{"compound": "HfF4(100) with an extra HfF4 formula unit", "system": "reaction Hf* + 4 F* + 4 Si(CH3)3(OCH3)(g) → Hf(OCH3)4(g) + 4 SiF(CH3)3(g) at the added Hf atom (originally bonded to 6 F), cell area 1.52 nm²", "method": "ωB97M-V//r2SCAN+rVV10", "remark": "r2SCAN+rVV10 missed its lab check on which materials etch", "energy change of the overall reaction per etched atom [eV]": 1.88}